Computed values

compound	symmetry	theory	cell volume per atom [Å³/atom]
Cd2HgSSe2	Cmc21	DFT-PBEsol	27